First-principles data

According to HSE06, C on O's site with added H near the interface of amorphous Al2O3 on amorphous In3GaZn2O8 (2.3 Å into the amorphous In3GaZn2O8 from interface 1) (remark: one site in one model; shallow levels aren't counted; the passivant doesn't stay bonded at the defect; includes a wider rearrangement of the stack; its depth differs with its charge) has a stable charge across the gap of amorphous In3GaZn2O8 of 7 e.

According to HSE06, In_i point defect near the interface of a-HfO₂ on a-In₃GaZn₂O₈ (5.3 Å into the amorphous HfO2 from interface 1, bonded to 6 O at charge +3, bonded to 1 Hf + 4 O at charge +1) (remark: one site in one model; shallow levels aren't counted; includes a wider rearrangement of the stack; the defect moves or rebonds away from this site; its depth differs with its charge) has a stable charge across the gap of amorphous In3GaZn2O8 of 3 e.